DFT results

r²SCAN predicts that ReFeBa₂O₆ (#186) has a highest magnetic moment on any atom of 3.58 μ_B, a volume magnetization μ0M of 0.26 T, a magnitude of the spin polarization at the Fermi level of 100 % and an energy of the lowest non-ferromagnetic order relative to the ferromagnetic state of 61.2 meV per magnetic atom. When ReFeBa2O6 (cubic double perovskite, Fm-3m) is measured, the saturation moment per atom is 0.304 μB (polycrystal, low temperature).
r2SCAN+U gives VCr₂O₇ (#1) a highest magnetic moment on any atom of 2.27 μ_B, a volume magnetization μ0M of 0.00 T and an energy of the lowest non-ferromagnetic order relative to the ferromagnetic state of -2 meV per magnetic atom.
r²SCAN gives ZnNiCe (#189) a highest magnetic moment on any atom of 0.37 μ_B, a volume magnetization μ0M of 0.09 T, a magnitude of the spin polarization at the Fermi level of 20 % and an energy of the lowest non-ferromagnetic order relative to the ferromagnetic state of 4 meV per magnetic atom.
r2SCAN+U predicts that wolframite-type manganese molybdate (#13) has a highest magnetic moment on any atom of 4.11 μ_B, a volume magnetization μ0M of 0.00 T and an energy of the lowest non-ferromagnetic order relative to the ferromagnetic state of -6.5 meV per magnetic atom.
r2SCAN+U predicts that CrAlRb₂F₆ (#225) has a highest magnetic moment on any atom of 4.10 μ_B, a volume magnetization μ0M of 0.39 T and an energy of the lowest non-ferromagnetic order relative to the ferromagnetic state of 0.0 meV per magnetic atom.
r2SCAN+U predicts that CrAlNa₂O₄ (#10) has a highest magnetic moment on any atom of 2.44 μ_B, a volume magnetization μ0M of 0.00 T and an energy of the lowest non-ferromagnetic order relative to the ferromagnetic state of -20 meV per magnetic atom.
r2SCAN+rVV10 predicts that cesium chromium triiodide (#60) has a highest magnetic moment on any atom of 3.68 μ_B and a volume magnetization μ0M of 0.00 T. As measured, it has an ordered moment of 3.16 μB (β, for Cr, 1.2 K, neutron diffraction).
PBE gives Lu3Y2P4 (P-3m1) a highest magnetic moment on any atom of 0.07 μ_B, a volume magnetization μ0M of 0.03 T, a magnitude of the spin polarization at the Fermi level of 33 % and an energy of the lowest non-ferromagnetic order relative to the ferromagnetic state of 5 meV per magnetic atom.